First-principles data

Task: estimate the RPBE//r²SCAN+rVV10 result for the reaction O-Ni(C5H5)* + H2O → O-Ni(OH)* + CpH (co-reactant's ligand exchange; following O-H* + NiCp2 → O-Ni(C5H5)* + CpH; the grafted Ni is bonded to one O of the surface) on α-cristobalite SiO2(101) terminated by 4.9 non-geminal single silanol groups per nm² (surface cell area 1.63 nm²) (remark: r2SCAN+rVV10 missed its lab check on barriers; a higher saddle may lie on the way).
Answer: transition-state energy relative to the adsorbed state 1.49 eV, E_TS − E(separated reactants) 1.28 eV, activation energy of the reverse reaction starting from the adsorbed products 0.44 eV and overall energy barrier including desorption (largest rise from any state to a later one) 1.49 eV